First-principles data

## the gas-phase dissociation SnMeF → SnMe + F
CCSD(T)//ωB97X-D3(BJ) results
remark: not checked against measurements
ΔE_diss(0 K): 5.11 eV

## gas-phase dissociation HfMeCl → HfMe + Cl
r2SCAN-D4//ωB97X-D3(BJ) results
remark: not checked against measurements
ΔE_diss(0 K): 5.32 eV

## reaction SbOCl(g) → SbCl(g) + O(g)
r2SCAN-D4//ωB97X-D3(BJ) results
remark: not checked against measurements
ΔE_diss(0 K): 4.52 eV

## reaction MoOS2(g) → MoS2(g) + O(g)
PBE0-D3(BJ)//ωB97X-D3(BJ) results
remark: not checked against measurements
ΔE_diss(0 K): 5.64 eV